* Fe3Co2Ni (110) (space group P4mm), 5.2-Å-thick slab: r²SCAN magnetic moment 2.19 μB per atom
* Fe5Pt2Pd2Ni (110) (space group P4mm), 3.7-Å-thick slab: r²SCAN magnetic moment 1.88 μB per atom
* DyPd2In (space group Fm-3m): OFR2 magnetic moment 1.20 μB per atom
* NbIr, (101)-cut slab, thickness ≈ 9 Å, V substituted for the outermost Nb: GGA-PBEsol magnetic moment 0.26 μB per atom
* SrRh2O6 (space group P-31m): PBEsol+SOC magnetic moment 0.22 μB per atom
* K2MnI3Cl3 (space group Fmm2): GGA-PBEsol magnetic moment 0.34 μB per atom
* MgCoNi2N (space group P4/mmm): r²SCAN magnetic moment 0.37 μB per atom
* BaVRuO6 (space group P312): r²SCAN (remark: not the ground state) magnetic moment 0.33 μB per atom
* InNiF6 (10-10) (space group R-3), 5.8-Å-thick slab: HSE magnetic moment 0.25 μB per atom
* Rb2MnI6 (111) (space group Fm-3m), 12.8-Å-thick slab: GGA-PBEsol magnetic moment 0.33 μB per atom
* FePt3Cu4 (space group P-1): HISS magnetic moment 0.43 μB per atom
* VFe2Pt2, (001) film, about 8 Å thick ({110} on the underlying tetragonal axes), with Ni for the outermost Pt: GGA-PBEsol (remark: doubtful) magnetic moment 0.81 μB per atom
* MnRuNiGa (110) (space group F-43m), 4.1-Å-thick slab: HSE magnetic moment 1.12 μB per atom
* Fe9AlGa2 (space group P-3m1): r²SCAN magnetic moment 1.81 μB per atom
* V4Rh5 (space group I4/mmm), (110) surface, 11.3 Å film: DFT-LDA magnetic moment 0.34 μB per atom
* CaVAs2O8 (space group C2/m): HSE magnetic moment 0.08 μB per atom
* VPt2S4Te2 (space group C2/m): HSE06+D3(BJ) magnetic moment 0.19 μB per atom
* Mn6Rh5Pd (010) (space group Cmmm), 12.7-Å-thick slab: r²SCAN magnetic moment 2.30 μB per atom
* TiMnRuSn (110) (space group F-43m), 4.3-Å-thick slab: PBEsol+SOC (remark: doubtful) magnetic moment 0.66 μB per atom
* SnTaVS6 (space group Cm), 2D sheet, 1-layer-thick film: rev-vdW-DF2 magnetic moment 0.13 μB per atom
* NaReF6 (001) (space group Fm-3m), 8.4-Å-thick slab: DFT-LDA magnetic moment 0.25 μB per atom
* VCr2Rh5 (space group I4/mmm): GGA-PBEsol magnetic moment 0.22 μB per atom
* LaCu2F6 (space group C2/m), (110) surface, 11.1 Å film: r²SCAN magnetic moment 0.11 μB per atom
* LaRuFeSi2 (100) (space group I-4m2), 4.1-Å-thick slab: vdW-DF-cx magnetic moment 0.25 μB per atom
* chromium sulfide chloride (space group P3m1), 2D sheet, 1-layer-thick film: DFT-LDA magnetic moment 1.00 μB per atom
* Ni7RhPd2 (space group C2): HSE magnetic moment 0.82 μB per atom
* CePd2In (10-10) (space group P63/mmc), 4.0-Å-thick slab: mBEEF magnetic moment 0.33 μB per atom
* double perovskite strontium iron molybdate (100) (space group I4/m), 5.5-Å-thick slab: r²SCAN magnetic moment 0.40 μB per atom
* VMoRu (space group P4/nmm), (100) surface, 4.5 Å film: r2SCAN+D3(BJ) (remark: doubtful) magnetic moment 0.50 μB per atom
* CsRbFeH4 (space group I-4m2): DFT-LDA magnetic moment 0.29 μB per atom
* Rb2CoF4 (space group I4/mmm), (001) surface, 6.8 Å film: r²SCAN magnetic moment 0.43 μB per atom
* HoAgTe2 (space group P-421m), (001) surface, 9.3 Å film: GGA-PBEsol magnetic moment 0.97 μB per atom